Computed values

Crystal, Symmetry, Theory, Result
LaAc2ThBi4, P2/m, r2SCAN+rVV10, partial DOS of La 5d states at EF per eV and La atom 0.36; partial DOS of La 4f states at EF per eV and La atom 0.060; partial DOS of Ac 6d states at EF per eV and Ac atom 0.42; partial DOS of Ac 5f states at EF per eV and Ac atom 0.053; partial DOS of Th 6d states at EF per eV and Th atom 0.54; partial DOS of Th 5f states at EF per eV and Th atom 0.22
Ca4RhN, C2/c, r2SCAN, partial DOS of Ca 3d states at EF per eV and Ca atom 0.26; partial DOS of Rh 4d states at EF per eV and Rh atom 0.18; partial DOS of N 2p states at EF per eV and N atom 0.21
Pt6AgSn, P4/mmm, r2SCAN, partial DOS of Pt 5d states at EF per eV and Pt atom 1.09; partial DOS of Ag 4d states at EF per eV and Ag atom 0.26; partial DOS of Sn 5s states at EF per eV and Sn atom 0.29; partial DOS of Sn 5p states at EF per eV and Sn atom 0.16
Ca4CrCo2C5, C2/m, r2SCAN, partial DOS of Ca 3d states at EF per eV and Ca atom 0.16; partial DOS of Cr 3d states at EF per eV and Cr atom 0.61; partial DOS of Co 3d states at EF per eV and Co atom 0.69; partial DOS of C 2p states at EF per eV and C atom 0.18
Sc8MgIr2, C2/m, r2SCAN, partial DOS of Sc 3d states at EF per eV and Sc atom 0.83; partial DOS of Ir 5d states at EF per eV and Ir atom 0.22
MnNi5, P-62m, r2SCAN, partial DOS of Mn 3d states at EF per eV and Mn atom 0.26; partial DOS of Ni 3d states at EF per eV and Ni atom 0.96
Ni5Pt6Sn, Immm, r2SCAN, partial DOS of Ni 3d states at EF per eV and Ni atom 1.31; partial DOS of Pt 5d states at EF per eV and Pt atom 0.53; partial DOS of Sn 5s states at EF per eV and Sn atom 0.096; partial DOS of Sn 5p states at EF per eV and Sn atom 0.21
Nd3InC, Pm-3m, r2SCAN, partial DOS of Nd 5d states at EF per eV and Nd atom 0.25; partial DOS of In 5s states at EF per eV and In atom 0.004; partial DOS of In 5p states at EF per eV and In atom 0.30; partial DOS of C 2p states at EF per eV and C atom 0.35
ZnGa4, Fmmm, r2SCAN, partial DOS of Zn 3d states at EF per eV and Zn atom 0.009; partial DOS of Ga 4s states at EF per eV and Ga atom 0.11; partial DOS of Ga 4p states at EF per eV and Ga atom 0.27
CeGa, Cmcm, r2SCAN, partial DOS of Ce 5d states at EF per eV and Ce atom 0.80; partial DOS of Ce 4f states at EF per eV and Ce atom 0.86; partial DOS of Ga 4s states at EF per eV and Ga atom 0.015; partial DOS of Ga 4p states at EF per eV and Ga atom 0.38
SrCu6Si4, P-6m2, r2SCAN, partial DOS of Sr 4d states at EF per eV and Sr atom 0.27; partial DOS of Cu 3d states at EF per eV and Cu atom 0.13; partial DOS of Si 3p states at EF per eV and Si atom 0.44
TiMoIr6, P-6m2, r2SCAN, partial DOS of Ti 3d states at EF per eV and Ti atom 0.17; partial DOS of Mo 4d states at EF per eV and Mo atom 0.49; partial DOS of Ir 5d states at EF per eV and Ir atom 0.41
BiIn4SnSe8, R3m, r2SCAN+rVV10, partial DOS of Se 4p states at EF per eV and Se atom 0.11
MgRuSi, Fmmm, r2SCAN, partial DOS of Ru 4d states at EF per eV and Ru atom 0.11; partial DOS of Si 3p states at EF per eV and Si atom 0.086
Au3In2Sn2, C2/m, r2SCAN, partial DOS of Au 5d states at EF per eV and Au atom 0.074; partial DOS of In 5s states at EF per eV and In atom 0.10; partial DOS of In 5p states at EF per eV and In atom 0.38; partial DOS of Sn 5s states at EF per eV and Sn atom 0.082; partial DOS of Sn 5p states at EF per eV and Sn atom 0.45
Zr2CoRu5B2, P4/mbm, r2SCAN, partial DOS of Zr 4d states at EF per eV and Zr atom 0.27; partial DOS of Co 3d states at EF per eV and Co atom 0.39; partial DOS of Ru 4d states at EF per eV and Ru atom 0.50; partial DOS of B 2p states at EF per eV and B atom 0.086
Ba4GeBi, C2/c, r2SCAN, partial DOS of Ba 5d states at EF per eV and Ba atom 0.48; partial DOS of Ge 4s states at EF per eV and Ge atom 0.009; partial DOS of Ge 4p states at EF per eV and Ge atom 0.28; partial DOS of Bi 6s states at EF per eV and Bi atom 0.017; partial DOS of Bi 6p states at EF per eV and Bi atom 0.071
La2Mg6In3, P-62m, r2SCAN, partial DOS of La 5d states at EF per eV and La atom 0.98; partial DOS of La 4f states at EF per eV and La atom 0.12; partial DOS of In 5s states at EF per eV and In atom 0.020; partial DOS of In 5p states at EF per eV and In atom 0.71
Co3InSn2, P6/mmm, r2SCAN, partial DOS of Co 3d states at EF per eV and Co atom 0.42; partial DOS of In 5s states at EF per eV and In atom 0.031; partial DOS of In 5p states at EF per eV and In atom 0.098; partial DOS of Sn 5s states at EF per eV and Sn atom 0.009; partial DOS of Sn 5p states at EF per eV and Sn atom 0.17
Tl3Mn2HfSe6, C2/m, r2SCAN+rVV10, partial DOS of Tl 6s states at EF per eV and Tl atom 0.095; partial DOS of Tl 6p states at EF per eV and Tl atom 0.058; partial DOS of Mn 3d states at EF per eV and Mn atom 0.34; partial DOS of Hf 5d states at EF per eV and Hf atom 0.15; partial DOS of Se 4p states at EF per eV and Se atom 0.41
La6In5Bi, Immm, r2SCAN, partial DOS of La 5d states at EF per eV and La atom 0.81; partial DOS of La 4f states at EF per eV and La atom 0.12; partial DOS of In 5s states at EF per eV and In atom 0.047; partial DOS of In 5p states at EF per eV and In atom 0.41; partial DOS of Bi 6s states at EF per eV and Bi atom 0.052; partial DOS of Bi 6p states at EF per eV and Bi atom 0.26
ScRu2Sn2, Pmmn, r2SCAN, partial DOS of Sc 3d states at EF per eV and Sc atom 0.46; partial DOS of Ru 4d states at EF per eV and Ru atom 0.62; partial DOS of Sn 5s states at EF per eV and Sn atom 0.053; partial DOS of Sn 5p states at EF per eV and Sn atom 0.39
BaAu3Al4, P4/mmm, r2SCAN, partial DOS of Ba 5d states at EF per eV and Ba atom 0.56; partial DOS of Au 5d states at EF per eV and Au atom 0.079; partial DOS of Al 3p states at EF per eV and Al atom 0.38
TiCoRuSi, F-43m, r2SCAN, partial DOS of Ti 3d states at EF per eV and Ti atom 0.38; partial DOS of Co 3d states at EF per eV and Co atom 0.33; partial DOS of Ru 4d states at EF per eV and Ru atom 0.28; partial DOS of Si 3p states at EF per eV and Si atom 0.19
La2RuP, Amm2, r2SCAN, partial DOS of La 5d states at EF per eV and La atom 0.63; partial DOS of La 4f states at EF per eV and La atom 0.095; partial DOS of Ru 4d states at EF per eV and Ru atom 0.78; partial DOS of P 3p states at EF per eV and P atom 0.23
Ag5RhBr12, C2/m, r2SCAN+rVV10, partial DOS of Ag 4d states at EF per eV and Ag atom 0.65; partial DOS of Rh 4d states at EF per eV and Rh atom 0.56; partial DOS of Br 4p states at EF per eV and Br atom 0.74
Ni7GaSb2As2, I4/mmm, r2SCAN, partial DOS of Ni 3d states at EF per eV and Ni atom 0.31; partial DOS of Ga 4s states at EF per eV and Ga atom 0.050; partial DOS of Ga 4p states at EF per eV and Ga atom 0.099; partial DOS of Sb 5s states at EF per eV and Sb atom 0.070; partial DOS of Sb 5p states at EF per eV and Sb atom 0.34; partial DOS of As 4s states at EF per eV and As atom 0.011
ScIrGa4Al, P4/mmm, r2SCAN, partial DOS of Sc 3d states at EF per eV and Sc atom 0.42; partial DOS of Ir 5d states at EF per eV and Ir atom 0.33; partial DOS of Ga 4s states at EF per eV and Ga atom 0.041; partial DOS of Ga 4p states at EF per eV and Ga atom 0.19; partial DOS of Al 3p states at EF per eV and Al atom 0.24
LaNiGa6, P4/mmm, r2SCAN, partial DOS of La 5d states at EF per eV and La atom 0.29; partial DOS of La 4f states at EF per eV and La atom 0.13; partial DOS of Ni 3d states at EF per eV and Ni atom 0.23; partial DOS of Ga 4s states at EF per eV and Ga atom 0.049; partial DOS of Ga 4p states at EF per eV and Ga atom 0.17
NbRhIn, P63/mmc, r2SCAN, partial DOS of Nb 4d states at EF per eV and Nb atom 0.74; partial DOS of Rh 4d states at EF per eV and Rh atom 0.34; partial DOS of In 5s states at EF per eV and In atom 0.005; partial DOS of In 5p states at EF per eV and In atom 0.11
Ti3AuC, P21/m, r2SCAN, partial DOS of Ti 3d states at EF per eV and Ti atom 0.85; partial DOS of Au 5d states at EF per eV and Au atom 0.095; partial DOS of C 2p states at EF per eV and C atom 0.063
Y2ScAu, Imm2, r2SCAN, partial DOS of Y 4d states at EF per eV and Y atom 0.85; partial DOS of Sc 3d states at EF per eV and Sc atom 0.94; partial DOS of Au 5d states at EF per eV and Au atom 0.086